DFT results

The recoil ejection of Cl from the surface of (-111) surface of monoclinic HfO2, hydroxylated with 2.3 terminal and 2.3 bridging OH groups per nm², after addition of 0.8 HCl per nm² (kick along the outward normal to the Cl atom, which has 1 Cl-Hf bond to the surface and is outermost, 1.31 nm² cell at 0 K) was studied in r2SCAN molecular dynamics (remark: not checked against measurements; it probably comes clear as an ion, and the cost of making it neutral is counted; from the kinematics of one elastic head-on hit from behind, so not a sputtering threshold), where its minimum He ion energy to give the threshold recoil equals 16.5 eV, its minimum Ne ion energy to give the threshold recoil equals 6.52 eV, its minimum Ar ion energy to give the threshold recoil equals 6.05 eV, its minimum Kr ion energy to give the threshold recoil equals 7.21 eV, its minimum Xe ion energy to give the threshold recoil equals 9.00 eV and its minimum electron energy to give the threshold recoil equals 89.5 keV.